Calculated properties

ωB97M-V//r2SCAN+rVV10 run on methyl-terminated amorphous SiO2 with residual OH (2.8 Si-CH3 and 1.4 OH per nm²), a model of SiOCH, (1,3-cyclohexadiene)(p-cymene)ruthenium adsorbed on a full inhibitor layer of (dimethylamino)trimethylsilane (bound by SiMe3(NMe2) + H* → SiC3H9* + C2H7N; 0.7 per nm²), simulation cell cross-section 1.45 nm² (remark: not checked against measurements; one patch of a glass that a learned potential made; the slab may have a lower form) finished: adsorption energy of the intact molecule, negative when bound = -0.95 eV